Compound; Space group; Functional; Constant-volume specific heat capacity at 298 K [J g⁻¹ K⁻¹]
hexagonal La3BeCrS7; P6_3; r2SCAN meta-GGA; 0.382
orthorhombic SrGa4O7; Pmn2_1; r2SCAN meta-GGA; 0.471
tetragonal beta-bismuth(III) oxide; -; r2SCAN meta-GGA; 0.228
triclinic AgCoF6; P-1; r²SCAN+U+rVV10; 0.592
delafossite silver chromite; -; r²SCAN+U; 0.396
La3SbO4Cl4; Pmm2; r2SCAN meta-GGA; 0.357
monoclinic CsKC4N6; C2/c; r2SCAN meta-GGA; 0.668
cubic K2LiAlF6; Fm-3m; r2SCAN meta-GGA; 0.923
rhombohedral ScInO3; R-3; r2SCAN meta-GGA; 0.469
monoclinic barium tetrafluoroborate (Ba(BF4)2); C2/m; r2SCAN meta-GGA; 0.616
rhombohedral Mg3Ni5O8; R-3m; r²SCAN+U; 0.630
rhombohedral Ba6Lu2W3O18; R-3m; r2SCAN meta-GGA; 0.292